Calculations on the reaction cyclo[CCCHCHCH]* → CHCHCHCC* on Al-terminated RuAl(100) precovered with 5.6 Cl per nm² (surface cell area 1.07 nm²) with harmonic transition-state theory on r2SCAN+rVV10//rev-vdW-DF2 (remark: the same calculation in rev-vdW-DF2 missed its lab check on clean surfaces' barriers; the layer rearranges into a higher form than its reference, and a lower one may exist; the search may have missed a lower arrangement of the layer) yield a log10 of the forward rate constant in s⁻¹ (200 °C) of -5.5, a log10 of the forward rate constant in s⁻¹ (300 °C) of -2.1 and a log10 of the forward rate constant in s⁻¹ (400 °C) of 0.2.
Calculations on the etch step CH2F2(g) → CH2F (on 1 O and 1 Ti) + F (on 1 Ti) (CH2F2 breaking its C-F bond) on bare anatase TiO2(101) (1.16 nm² cell) with HSE06-D3(BJ)//r2SCAN+rVV10 yield a theoretical gap of the thin slab with its surface states (before the step) of 4.04 eV, a highest occupied level of the slab (before the step, relative to vacuum) of -8.58 eV, a lowest unoccupied level of the slab (before the step, relative to vacuum) of -4.54 eV, a theoretical gap of the thin slab with its surface states (at the transition state) of 4.02 eV and a theoretical gap of the thin slab with its surface states (with the products adsorbed) of 4.03 eV.
Calculations on the band of the C-Si stretch of SiH bonded to C and two Cl (mixed with the skeletal bend at C bonded to four Si; one mode per cell) at the reacting site after the step SiH2Cl2(g) → SiHCl2* + H* (at the two atoms of one dimer (bare Si and bare C)) on pristine Si(001)(2×1) (cell area 2.4 nm²) with r2SCAN+rVV10 (remark: not checked against measurements; this method's intensities are noisy on Si and Ge, and weak ones by twofold or more; the product may have lower forms) yield an infrared intensity (per cell, field normal to the surface) of 58 km/mol.
With B3LYP-D4/C-PCM, we obtain for the second saddle point along the reaction coordinate for Si–O cleavage by HF2⁻ in water (SiO2 modeled as a Si(OH)F2-OSi(OH)3 cluster) (3 further explicit waters, etchant at 1 mol/L, associative path; at this point: Si-F forms and H transfer) a Si-O distance (bond to the leaving group) of 1.701 Å, a magnitude of the imaginary frequency of 90 cm-1, a Si-F distance (forming bond) of 2.399 Å and an angle between the forming bond and the bond to the leaving group of 84 degrees.
Calculations on the gas-phase reaction RhF3 + SiH4 → RhHF2 + SiH3F with ωB97M(2)//ωB97M-V (remark: not checked against measurements; the reactants first form a complex; oxidative addition wasn't searched) yield an activation enthalpy at 298 K (one step, from separated reactants) of -53.6 kJ/mol.
Calculations on the initial uptake of tricarbonyl(trimethylenemethane)ruthenium after the inhibitor butanal (100 Pa; a full layer wherever it stays) on clean Ru(0001) compared with amorphous TiO2 with an OH density of 4.1 nm⁻² (precursor supplied at 10 Pa) with transition-state theory on r2SCAN+rVV10 (no better than guessing on published processes) (remark: this method missed its lab check on sticking probabilities; first steps on ideal surfaces, not a film's selectivity; one patch of a glass that a learned potential made; this approach missed its lab check on selectivity; uptake on Ru(0001) may be too high; uptake on TiO2 is rough) yield a log10 of the uptake rate on Ru(0001) over that on TiO2 (150 °C) of -1.8 and a log10 of the uptake rate on Ru(0001) over that on TiO2 (250 °C) of -1.4.
With PBE0-D3(BJ)//ωB97X-D3(BJ), we obtain for the gas-phase dissociation CHF2 → CHF + F (remark: not checked against measurements) a bond dissociation energy at 0 K of 5.10 eV.
Calculations on CO adsorbed on the Al/Ir termination of IrAl(110) with RPBE//rev-vdW-DF2 (remark: the same calculation in rev-vdW-DF2 missed its lab check on binding energies) yield a harmonic free energy of adsorption at 10 Pa (200 °C) of -0.68 eV, a harmonic free energy of adsorption at 10 Pa (300 °C) of -0.45 eV and a harmonic free energy of adsorption at 10 Pa (400 °C) of -0.22 eV.
Calculations on the gas-phase dissociative electron attachment e⁻ + BHMe2 → BMe2 + H⁻ with PBE0-D3(BJ)//ωB97X-D3(BJ) (remark: not checked against measurements) yield a thermochemical threshold energy at 0 K of 3.64 eV.
Calculations on one Kr atom in a-SiCN:H (39 at.% H, Si36N22C28H54) (at one supercell's bottleneck, with a closest Kr–H contact of 2.51 Å and its centre 1.09 Å from the nearest atom of the empty host) with PBE0-D3(BJ) on r2SCAN+rVV10 geometries (remark: not checked against measurements; the glass is a bond-switching model) yield a barrier to permeation (highest point of the easiest path through the glass, relative to the free gas) of 0.87 eV and a barrier to diffusion (highest point of the easiest path through the glass, relative to the lowest site) of 1.01 eV.
Calculations on the aqueous conversion of [Sr(SO4)(H2O)7] (dodecahedral, singlet, ligand bound by 1 sulfuryl O) to [Sr(SO4)(H2O)5] (pentagonal bipyramidal, singlet, ligand bound by 2 sulfuryl O) (balanced by liquid water; ligand, in any protonation state: sulfate) with r2SCAN-D4/SMD//B3LYP-D4 with no outer waters (remark: not checked against measurements) yield a standard Gibbs energy change at 25 °C of 6.0 kJ/mol.
With ωB97M-V//r2SCAN+rVV10, we obtain for SiCl4 adsorbate on a fluorinated wz-ZnO(0001) slab with 5.6 bridging F per nm² (non-dissociative adsorption, θ = 0.92 nm⁻²) (remark: not checked against measurements; the slab has an unscreened polarization field; at best metastable, as a reacted form is lower in r2SCAN+rVV10; a bond of the surface opens) an adsorption energy (negative if bound) of -1.38 eV.
With RPBE//rev-vdW-DF2, we obtain for the reaction (CH3)2NNH2* → N(CH3)2* + NH2* on Ir(111) an activation barrier from the adsorbed reactant of 0.20 eV and an energy of the transition state relative to the gas-phase reactant of -0.27 eV.
With LAK on r2SCAN geometries, we obtain for an O atom (bonded to 3 In and 1 Zn; 3.10 Å from the defect) at interstitial H (charge -1; as H on metal; nearest metals Zn at 1.6 Å, In at 1.8 Å, In at 3.2 Å, In at 3.4 Å and Ga at 3.5 Å) in a-InGaZnO (In:Ga:Zn = 2:1:1) (remark: such values missed their lab check; a learned potential made the glass; usually not the lowest form at this charge; includes a lasting rearrangement of the glass) a quadrupole coupling C_Q of ¹⁷O of 1.77 MHz.
With B3LYP-D4/C-PCM, we obtain for the 2nd intermediate of Si-O scission in SiO2 wet etching (etchant HF, water solvent, cluster model Si(OSiH3)F2-OSiH3) (1 further explicit water, etchant at 1 mol/L, associative path; at this point: adduct) a Si-O distance (bond to the leaving group) of 1.876 Å.
With RPBE ΔSCF on r2SCAN+rVV10 geometries, we obtain for an O atom (bonded to C, and to Ta of the surface; accepting an H bond from O) of intact adsorbed hexafluoroacetylacetone (enol) on clean (100) facet of the cubic polymorph of TaN (distorted structure) (θ = 0.65 nm⁻²) (remark: not checked against measurements; the thin slab distorts; the surface is metastable, as it has a lower form; the slab is probably too thin, so it may be 0.4 eV off) a core-level O 1s binding-energy shift (relative to O bonded to C in gaseous Hhfac, after adding the adsorbate-free surface's work function) of -3.62 eV.
With LAK on r2SCAN geometries, we obtain for an O atom (bonded to 2 In and 2 Zn at 1.93 to 2.26 Å) in a-InGaZnO (In:Ga:Zn = 1:3:6) (defect-free quenched configuration #3) (remark: such values missed their lab check; a learned potential made the glass) a quadrupole coupling C_Q of ¹⁷O of -2.52 MHz.
Calculations on the gas-phase reaction Ta(NtBu)(OtBu)3 → Ta(NtBu)(OtBu)2 + OtBu with a collision-limit estimate on ωB97M-V//PBE0-D3(BJ) (remark: not checked against measurements) yield a log10 of an upper bound on the high-pressure rate constant in s⁻¹ (200 °C) of -31.9, a log10 of an upper bound on the high-pressure rate constant in s⁻¹ (300 °C) of -22.5 and a log10 of an upper bound on the high-pressure rate constant in s⁻¹ (400 °C) of -15.9.
With DLPNO-CCSD(T)/CBS//B3LYP-D4 plus ωB97M-V/SMD solvation, we obtain for the cleavage by aqueous HF of the Zr–N bond in a Zr(OH)3-NH2 cluster modeling the oxidized surface of zirconium nitride (3 additional explicit waters, etchant concentration 1 mol/L, via initial coordination of the entering group to the metal) (remark: this method missed its lab check; the metal has fewer neighbors than in many solids, so may react far more easily than its film; the metal may hold too few waters; ωB97M-V's barriers on metals are below measured ones) a Gibbs energy barrier at 25 °C (largest rise from the reactants or any minimum reached first) of 52.2 kJ/mol and a log10 of the Eyring rate per bond in s⁻¹ (25 °C, 1 mol/L of etchant) of 3.6.
Calculations on the reaction N-H* + HfCl4 → N-HfCl3* + HCl at a full inhibitor layer of butyltrihydroxysilane (bound by Si(nBu)(OH)3 + NH2* → SiC4H11O3* + NH3; 3.4 per nm²), less one molecule per cell, on amorphous Si3N4 with surface densities of 4.3 NH2 and 4.3 NH per nm² (1.16 nm² supercell) with r2SCAN+rVV10 (remark: not checked against measurements; an unconfirmed saddle; its edge-sharing tetrahedra may be unusually reactive; one patch of a glass that a learned potential made; the reference layer relaxed to a lower form; the slab has a lower form) yield a transition-state energy (relative to the separated reactants) of 0.02 eV, an activation barrier (from the adsorbed state) of 1.77 eV and a shift of the transition-state energy by the inhibitor (inhibited less uninhibited surface, each at its best site) of 1.31 eV.
Calculations on the N + Au system (two neutral atoms in free space) (classical trajectories on the repulsive branch of the lowest potential curve found, at the stated c.m. energy) with scalar-relativistic r2SCAN (remark: not checked against measurements) yield a momentum-transfer cross section (at 100 eV) of 2.83 Å², a momentum-transfer cross section (at 300 eV) of 1.74 Å², a momentum-transfer cross section (at 1000 eV) of 0.909 Å² and a momentum-transfer cross section (at 3000 eV) of 0.434 Å².
With rev-vdW-DF2, we obtain for adsorbed C2H4 on Co(0001) a shortest bond from adsorbate C to surface Co of 2.00 Å, a longest C-H bond length within the adsorbate of 1.12 Å and a C-C bond length within the adsorbate of 1.45 Å.
With PBE0-D3(BJ)//ωB97X-D3(BJ), we obtain for the gas-phase EI fragmentation WFCl4 + e⁻ → [WCl4]⁺ + F + 2e⁻ (remark: not checked against measurements) a thermochemical threshold energy at 0 K of 12.32 eV.
With r2SCAN+rVV10, we obtain for polar orthorhombic (Pca21) ZrO2 with uncompensated vacancies on 3.12% of the O sites (stress-free, Zr32O62 cell, single domain, axis 1 the long one and 3 along the polarization as counted from fluorite) (remark: not checked against measurements) an elastic constant C11 of 371 GPa, an elastic constant C22 of 370 GPa, an elastic constant C33 of 335 GPa, an elastic constant C23 of 117 GPa, an elastic constant C13 of 108 GPa and an elastic constant C12 of 149 GPa.